DFT results

H-capped Si(110) with H bonded 1:1 to the top-layer Si atoms, surface Si atom (bonded to 4 Si; 1.9 Å below the surface's top heavy atom; one of 12 alike) / r2SCAN ΔSCF on r2SCAN+rVV10 geometries / Si 2p3/2 photoelectron peak position on a vacuum-referenced binding-energy scale calibrated with one experimental line 103.92 eV / Si 2p3/2 BE shift from the substrate signal 0.04 eV / Si 2p3/2 BE shift from the substrate line (initial-state part only) -0.03 eV / core-hole screening contribution to the Si 2p3/2 BE shift relative to the substrate signal 0.07 eV
dried amorphous SiO2 substrate with exposed, strained silicon sites and 1.4 × 10¹⁴ free OH groups per cm², surface Si atom (bonded to 3 O, and to Cl of the adsorbate; 1.5 Å below the adsorbate-free surface's top heavy atom) beside reacted ZrCl4 (split into Cl3Zr (on O) and Cl (on Si)), adsorbate coverage of 0.69 per nm² / HSE06 ΔSCF on r2SCAN+rVV10 geometries (remark: its lab check passed, but had no case like this; one small patch, and a learned potential made the glass; the surface is metastable, as it has a lower form; other products may be lower) / Si 2p3/2 binding energy (referenced to the vacuum level of the adsorbate-free surface, calibrated to one measured line) 109.23 eV / Si 2p3/2 BE shift from the substrate signal 0.38 eV
bare Pnma-NiSi(010) (shortest cell edge along b), surface Si atom (bonded to 4 Ni and Si, and to C of the adsorbate; 0.1 Å above the adsorbate-free surface's top heavy atom) beside reacted EtCOOH (split into C3H5O (on Ni and Si) and OH (on Si)), adsorbate coverage of 0.89 per nm² / RPBE ΔSCF on r2SCAN+rVV10 geometries (remark: its lab check passed, but had no case like this; the thin slab distorts; the surface is metastable, as it has a lower form; other products may be lower) / Fermi-referenced Si 2p3/2 XPS binding energy calibrated to a single measured peak 99.10 eV / Si 2p3/2 BE shift from the substrate signal -0.57 eV
clean Si-Co-Si trilayer-terminated CoSi2(111), surface Si atom (bonded to 3 Co and 3 Si, and to Se of the adsorbate; level with the adsorbate-free surface's top heavy atom) beside reacted H2Se (split into HSe (on Co and Si) and H (on Co)), adsorbate coverage of 0.91 per nm² / PBEsol ΔSCF on r2SCAN+rVV10 geometries (remark: its lab check passed, but had no case like this; other products may be lower) / Fermi-referenced Si 2p3/2 XPS binding energy calibrated to a single measured peak 99.53 eV / Si 2p3/2 BE shift from the substrate signal -0.05 eV